DFT results

[HSE06 ΔSCF on r2SCAN+rVV10 geometries] clean amorphous InGaZnO4, surface Zn atom (bonded to 3 O, and to F of the adsorbate; 1.6 Å below the adsorbate-free surface's top heavy atom) beside intact adsorbed BF3, surface concentration Γ = 0.86 nm⁻² (remark: its lab check passed, but had no case like this; one small patch, and a learned potential made the glass): core-level Zn 2p3/2 binding-energy shift (relative to the substrate's own line) = 0.54 eV
[r2SCAN meta-GGA] regular O atom near the a-SiO2/a-InGaZnO4 interface (model 2), 0.5 Å into the amorphous SiO2 from interface 2, total charge +1, reaction: O-H → H on another O, sought towards the channel's middle (remark: one path at one site in one model; the start is hardly a minimum; not checked against measurements): forward barrier = 0.00 eV, reaction energy (final less initial state) = -0.10 eV
[r2SCAN meta-GGA] N on O's site in amorphous In2O3, charge -1, as a nitride ion, with N bonded to In at 2.05 Å, In at 2.09 Å, In at 2.14 Å, In at 2.26 Å (remark: a learned potential made the glass): highest harmonic wavenumber of the defect's atoms, with the host held = 697 cm-1, Bader charge of that N = -1.54 e
[DFT (PBEsol)] cubic CoAl in No. 221, freestanding 0.42 nm thick membrane with (100) surface orientation, made, 3-atomic-layer slab with two Al-terminated surfaces (remark: this method missed its lab check on elements' work functions): work function = 4.02 eV
[r2SCAN meta-GGA] rutile SnO2 in No. 136, substitutional vanadium on the tin site: distance from the V atom to its nearest neighbour, O (charge 0) = 1.96 Å, displacement of the V atom from the lattice site (charge 0) = 0.00 Å
[DFT-LDA] GaN (wurtzite), Ca content 12.5% and Ti content 12.5% of cation sites, zero external stress, random alloy modelled by one Ga36Ca6Ti6N48 SQS (remark: not checked against measurements): longitudinal sound speed along c at open circuit = 7.26 km/s
[r2SCAN+rVV10] bare copper(111), reaction RuO4 → RuO3* + O* at a full inhibitor layer of 2,2,6,6-tetramethyl-3,5-heptanedione (enol) (bound by Hthd → C11H19O2* + ½ H2; 1.3 per nm²), less one molecule per cell,, 1.48 nm² surface unit cell (remark: not checked against measurements; the inhibitors move aside, over an unknown barrier): transition-state energy (relative to the separated reactants) = -3.09 eV, activation barrier (from the adsorbed state) = 0.84 eV, shift of the transition-state energy by the inhibitor (inhibited less uninhibited surface, each at its best site) = -0.28 eV, reaction energy (from the separated reactants to the adsorbed products) = -3.40 eV
[RPBE-D3//r2SCAN+rVV10] HCl on the Si0.5Ge0.5(100) surface bearing OH on Si and H on Ge of every dimer in the alternate-side configuration, molecular adsorbate, areal density 0.82 nm⁻² (remark: not checked against measurements; one random arrangement of the alloy): adsorption energy (negative if bound) = -0.43 eV
[DD-r2SCAN] β-Si3N4 in No. 176, substitutional mercury on the silicon site (Hg_Si), spin magnetic moments of 2 and 1 μB in charge states 0 and -1, respectively (remark: such values missed their lab check): emission width at 0 K (electron capture at charge 0) = 0.46 eV, emission width at 0 K (hole capture at charge -1) = 0.42 eV
[PBE0-D3(BJ)/SMD//B3LYP-D4] the aqueous cleavage of the Ge-H bond of GeH(GeH3)2-H (a cluster model of germanium) by water (helped by ethylenediamine), 3 further explicit waters, etchant at 1 mol/L, associative path (remark: this method missed its lab check; the change with temperature is unreliable; rough, as its top isn't a saddle; ωB97M-V's barriers for Ge and SiGe are far above those from measured etch rates): log10 of the Eyring rate per bond in s⁻¹ (80 °C, 1 mol/L of etchant) = -10.3
[DD-RSH-CAM] YAG (Y3Al5O12) in No. 230, substitutional phosphorus on the aluminum site (P_Al), Wyckoff 24d, CN = 4 (O), d_avg = 1.77 Å (remark: a further charge may be stable): highest stable charge = 2 e, lowest stable charge = 0.00 e
[optB88-vdW//rev-vdW-DF2] Me-amd* + SiH* formation from SiHN(C(CH3)(NCH3))(CH3)* on (111)-oriented, Ni/Si-terminated NiSi, Me-amd: N,N'-dimethylacetamidinate (remark: not checked against measurements; the surface itself rearranges): reaction energy (each species adsorbed separately) = -0.69 eV
[HISS] an O vacancy near the interface of amorphous ZrO2 on amorphous Al2O3, 3.1 Å into the amorphous ZrO2 from interface 2, at a site bonded to 2 Zr (remark: one site in one model; the glass itself may hold the carrier; not converged with the cell's size; the same calculation in HSE06 missed its lab check): transition level above valence band of amorphous ZrO2 (+1/0) = 5.10 eV
[r2SCAN+rVV10//rev-vdW-DF2] SiCl3F* ⟶ SiCl3* + F* dissociation on the mixed Ru/Si-terminated (110) facet of RuSi (CsCl type) (remark: the same calculation in rev-vdW-DF2 missed its lab check; the path may rise further; only an estimate, as no saddle converged): activation barrier from the adsorbed reactant = 0.85 eV, energy of the transition state relative to the gas-phase reactant = 0.37 eV
[ωB97X-D3(BJ)] gaseous AlHFCl⁺, doublet, cation of: chlorofluorohydridoaluminium: Al-H distance = 1.727 Å, Al-F distance = 1.601 Å, Al-Cl distance = 2.062 Å, Cl-Al-F angle = 152 degrees, Cl-Al-H angle = 72 degrees, F-Al-H angle = 137 degrees
[DFT-LDA] polar orthorhombic (Pca21) Hf0.75Zr0.25O2 with Ba on 3.12% of the cation sites and compensating vacancies on 1.56% of the O sites, zero external stress, random alloy modelled by one Hf23Zr8BaO63 SQS: mean static permittivity (at fixed strain) = 22.2, static permittivity along the long axis a (at fixed strain) = 20.0, static permittivity along b (at fixed strain) = 23.6, static permittivity along the polar axis c (at fixed strain) = 23.0
[HSE06 hybrid DFT] CuAu-I ordered In0.5Ga0.5As in No. 115, hydrogen at an interstitial site (H_i), ordered alloy, ground-state structure in each charge state (remark: not checked against measurements): relaxation volume (charge +1, Fermi level at the valence band top) = 15.1 Å³, relaxation volume (charge +1, Fermi level at the conduction band bottom) = 31.7 Å³, slope of the formation energy with tensile biaxial strain in the (001) plane (charge +1, Fermi level at the valence band top) = -111 meV/%, slope of the formation energy with tensile strain under uniaxial stress along [100] of the tetragonal cell (charge +1, Fermi level at the valence band top, minimum over orientations) = -76 meV/%, slope of the formation energy with tensile strain under uniaxial stress along [100] of the tetragonal cell (charge +1, Fermi level at the valence band top, maximum over orientations) = -33 meV/%
[transition-state theory on rev-vdW-DF2//r2SCAN+rVV10] amorphous HfO2 with 6.7 OH per nm², reaction C4H12NOSi* + H2 → C4H13NOSi + H* at a full inhibitor layer of bis(dimethylamino)dimethylsilane (bound by SiMe2(NMe2)2 + H* → SiC4H12N* + C2H7N; 1.7 per nm²), 1.19 nm² cell, gas at 10 Pa (remark: r2SCAN+rVV10 missed its lab check on layers' densities and losses; one patch of a glass that a learned potential made): Arrhenius activation energy of the reaction from the adsorbed state (250 °C) = 1.45 eV, log10 of the rate constant of the reaction from the adsorbed state in s⁻¹ (250 °C) = -5.2, log10 of the reverse rate constant in s⁻¹ (250 °C) = 9.0, Arrhenius activation energy of desorption of the gaseous product (250 °C) = 1.33 eV, log10 of the rate constant of desorption of the gaseous product in s⁻¹ (250 °C) = 6.5, log10 of the reaction probability per collision (250 °C) = -19.9
[HSE06-D3(BJ)//r2SCAN+rVV10] amorphous SiO2 bearing 1.4 free OH groups per nm², ligand transfer O* + PCl3 → O-PCl2* + Cl*, which hands Cl to a top Si atom (originally bonded to 4 O), surface unit cell of 1.45 nm² (remark: not checked against measurements; one patch of a glass that a learned potential made; the site is in a strained three-membered ring; the surface is metastable, as it has a lower form): activation barrier (from the adsorbed state) = 1.52 eV, transition-state energy (relative to the separated reactants) = 0.96 eV, reverse barrier = 2.63 eV, overall barrier (largest rise from any state to a later one) = 1.52 eV
[r2SCAN meta-GGA] AlN (wurtzite), Zn content 16.7% and V content 8.33% of cation sites, zero external stress, random alloy modelled by one Al36Zn8V4N48 SQS (remark: the same calculation in r2SCAN+rVV10 missed its lab check; the gap is narrow, which makes responses unsure): optical permittivity perpendicular to c = 5.20, optical permittivity along c = 5.56
[r2SCAN-D4/SMD//B3LYP-D4 with 12 explicit outer waters] the aqueous equilibrium [Ru(HO2)(H2O)5]²⁺ ⇌ [Ru(HO2)(OH)(H2O)4]⁺ + H⁺, ligand, in any protonation state: peroxide (remark: the same calculation in ωB97M-V/SMD missed its lab check; the method's mean absolute error on like measurements is 2.6 log units): pKa at 25 °C = 2.4
[PBE0-D3(BJ)//ωB97X-D3(BJ)] gas-phase reaction RuCp2 + C6H5OH → Ru(OC6H5)Cp + CpH, second reactant: a molecular model of a phenolic hydroxyl; surface modeled: an oxidised carbon mask, or a resist (remark: not checked against measurements; the saddle lies below the separated products): activation enthalpy at 298 K (from separated reactants, singlet path) = 175.0 kJ/mol
[HSE06 on r2SCAN geometries] Ga2O3 in the amorphous phase, Ga atom (bonded to 4 O; 2.62 Å from the defect) at interstitial H (charge -1; as a hydroxyl; nearest metals Ga at 2.4 Å, Ga at 2.5 Å, Ga at 2.5 Å, Ga at 2.6 Å and Ga at 2.9 Å) (remark: such values missed their lab check; a learned potential made the glass; metals trap two of the electrons, and in HSE06 such forms are almost never as stable as charge +1): quadrupole coupling C_Q of ⁷¹Ga = 22.1 MHz
[RPBE//rev-vdW-DF2] the reaction cyclo[CH(SiI3)CHCHCHCH]* → (Cp)* + SiI3* on Co/Si-terminated CoSi(100): activation barrier from the adsorbed reactant = 0.58 eV, energy of the transition state relative to the gas-phase reactant = 0.31 eV